Simulation summary

formula	space group	case	method	remark	result
intermetallic PdAl	#198	O(i)-V(Al) pair	r2SCAN	not checked against measurements; a lower pair with a displaced host atom isn't counted; only metastable, as the same atoms are lower as a pair	formation energy relative to the most stable O site in the extreme Pd-rich limit, where a native defect has zero formation energy 0.59 eV; formation energy relative to the most stable O site in the extreme Al-rich limit, where a native defect has zero formation energy 3.08 eV; E_f − E_f,min for O sites at mid-range chemical potentials 1.50 eV
YSi (yttrium silicide)	#63	O(i)-V(Si) pair	r2SCAN	not checked against measurements	formation energy relative to the most stable O site in the extreme Y-rich limit, where a native defect has zero formation energy 0.00 eV; formation energy relative to the most stable O site in the extreme Si-rich limit, where a native defect has zero formation energy 2.61 eV; E_f − E_f,min for O sites at mid-range chemical potentials 0.86 eV